{"compound": "SrCaTi2O6", "space_group": "P4/mmm, #123", "system": "lattice parameters set to SrCaZr2O6 values", "method": "PBE", "remark": "doubtful", "conduction-band effective mass [m_e]": 0.68}
{"compound": "ZnTa2O6", "space_group": "P42/mnm", "method": "PBE", "conduction-band effective mass [m_e]": 0.96}
{"compound": "InSc3Al2N6", "space_group": "P3m1, #156", "method": "LDA", "conduction-band effective mass [m_e]": 0.35}
{"compound": "thorium titanate (ThTi2O6)", "space_group": "C2/c, #15", "method": "BLYP", "conduction-band effective mass [m_e]": 3.07}
{"compound": "delafossite copper aluminum oxide", "space_group": "R-3m, #166", "system": "under biaxial strain of +1.6% in the (0001) plane, other dimensions fixed", "method": "r2SCAN", "conduction-band effective mass [m_e]": 0.70}
{"compound": "Ga2B2N3P", "space_group": "Cm, #8", "system": "lattice parameters set to Al2B2N3P values", "method": "PBE", "conduction-band effective mass [m_e]": 0.36}
{"compound": "wurtzite CdSe", "space_group": "P63mc", "method": "LDA", "conduction-band effective mass [m_e]": 0.04, "lab value": "electron mass 0.13 m_e (at Γ)"}
{"compound": "LuYSc2O6", "space_group": "P4/mmm, #123", "method": "PBE", "conduction-band effective mass [m_e]": 0.55}
{"compound": "GaY2N3", "space_group": "P3m1, #156", "method": "PBEsol", "conduction-band effective mass [m_e]": 0.20}
{"compound": "GaBNP", "space_group": "P-6m2, #187", "system": "biaxially strained by +1% in the (0001) plane", "method": "LDA", "conduction-band effective mass [m_e]": 0.21}
{"compound": "AlPSe4", "space_group": "I222, #23", "method": "r2SCAN", "conduction-band effective mass [m_e]": 0.73}
{"compound": "Cu4InGa3O8", "space_group": "P-3m1, #164", "method": "PBE", "conduction-band effective mass [m_e]": 0.48}
{"compound": "CSiO4", "space_group": "C2", "method": "PBE", "conduction-band effective mass [m_e]": 0.59}
{"compound": "BaCaTi2O6", "space_group": "I-42m, #121", "method": "PBE+U", "conduction-band effective mass [m_e]": 1.64}
{"compound": "GaAl2PAs2", "space_group": "I-4m2", "method": "PBE", "conduction-band effective mass [m_e]": 0.12}
{"compound": "chalcopyrite ZnGeP2", "space_group": "I-42d", "method": "PBE", "conduction-band effective mass [m_e]": 0.36}
{"compound": "hexagonal lanthanum oxysulfide", "method": "PBEsol", "conduction-band effective mass [m_e]": 0.93}
{"compound": "LaYGa2O6", "space_group": "R32, #155", "method": "PBEsol", "conduction-band effective mass [m_e]": 0.51}
{"compound": "AsSbSTe2", "system": "sheet", "method": "PBEsol", "conduction-band effective mass [m_e]": 0.09}
{"compound": "tin(IV) bromide (SnBr4)", "space_group": "P21/c, #14", "system": "+0.75% shear deformation between [010] and [001]", "method": "r2SCAN+D3(BJ)", "conduction-band effective mass [m_e]": 0.73}
{"compound": "InAl2AsP2", "space_group": "Cm, #8", "method": "r2SCAN+D4", "remark": "doubtful", "conduction-band effective mass [m_e]": 0.33}
{"compound": "Sr2HfTiO6", "space_group": "P4/mcc", "method": "PBEsol", "conduction-band effective mass [m_e]": 0.82}
{"compound": "CsPbBrCl2 perovskite", "space_group": "P4/mmm, #123", "system": "biaxially strained by -3% in the (100) plane", "method": "LDA", "conduction-band effective mass [m_e]": 0.20}
{"compound": "Sc7InN8", "space_group": "C2/m, #12", "system": "biaxially strained by -0.5% in the (010) plane", "method": "r2SCAN+D3(BJ)-ATM", "remark": "doubtful", "conduction-band effective mass [m_e]": 0.31}